DFT results

We ran GGA-PBEsol on Al at the Σ5 symmetric tilt grain boundary with [001] tilt axis and (310) GB plane in bcc W (solute concentration at the boundary of 1 atom/0.79 nm²) (remark: the same calculation in r2SCAN missed its lab check) and found that its segregation energy from a substitutional site in bulk W (negative if bound) (most stable site) is -0.36 eV.
When rhenium segregated at the W(001)∥TiN(001) coincidence interface (solute replacing the most compressed W atom, one per 0.80 nm², 8:9 surface-cell coincidence, 45° rotation, strain on TiN -0.2% and -0.2%) is calculated with r²SCAN (remark: not checked against measurements; an idealized interface, with no sites tried inside the TiN), the segregation energy from a substitutional site in bulk W (negative if bound) is -0.45 eV.